Calculated properties

| crystal | space group | system | theory | remark | result |
|---|---|---|---|---|---|
| Ir8Ni | I4/mmm, no. 139 | under uniaxial strain of -1.5% in the [100] direction | HSEsol+SOC | - | DOS within ~0.2 eV of EF 0.848 states/eV per atom |
| TaVIr2 | P4/mmm, no. 123 | P4/mmm ordering, 0% unlike pairs | GGA-PBEsol | - | volume 14.5 Å3/atom |
| In5MnPt6 | Immm, no. 71 | - | HSE12 | - | magnetization M 0.40 μB/atom |
| In2TeSe | Fmmm, no. 69 | -0.75% isotropic strain within the (010) plane | SCAN+rVV10 | - | strain energy per atom 0.682 meV atom⁻¹; average in-plane stress (σxx + σyy)/2 (tensile > 0) -0.470 GPa |
| FeAg2 | Pnma, no. 62 | - | MACE-MPA-0 (machine-learned potential) | without LO-TO splitting | highest Γ-point phonon frequency 210 cm⁻¹ |
| WTiS2Se2 | P3m1, no. 156 | - | rev-vdW-DF2 | - | E_form -0.95 eV per atom |
| CuAuAgSn2 | P3m1, no. 156 | - | GGA-PBEsol | - | lattice parameter a 4.540 Å; lattice parameter c 5.577 Å; crystallographic density Dx 10.11 g cm⁻³; mean nearest-neighbour distance 2.701 Å |
| YbGa2P2 | P-3m1 | - | mBEEF | - | volume 19.7 Å3/atom |